Calculated properties

## a-InGaZnO₄, O atom (neighbours Ga at 1.89 Å (which has 4 O), Ga at 1.91 Å (4 O), Zn at 2.08 Å (4 O), Zn at 2.14 Å (4 O); 2.8 Å from the defect) at an O vacancy (charge 0; the missing O was bonded to 2 Ga and 1 Zn; nearest metals Ga at 1.3 Å, Zn at 1.9 Å, Ga at 2.5 Å, Ga at 3.1 Å and Zn at 3.4 Å)
HSE06 on r²SCAN geometries results
remark: such values missed their lab check; a learned potential made the glass
C_Q(¹⁷O): 4.27 MHz
quadrupolar asymmetry: 0.38